Computed values

With DD-PBE0 on HSE06 geometries, we obtain for the Tc_i defect in c-Si (charge -1, spin 1, about Td symmetry, nucleus: Si with 4 Si at 2.35 to 2.36 Å, 8.17 Å from the atom with the most spin, mean of 12 alike) (remark: sensitive to the k-mesh; the isotropic part lacks core polarization) an isotropic part of the ²⁹Si hyperfine tensor of -2.95 MHz and an axial component b of the ²⁹Si hyperfine tensor (A∥ = a + 2b) of -0.22 MHz.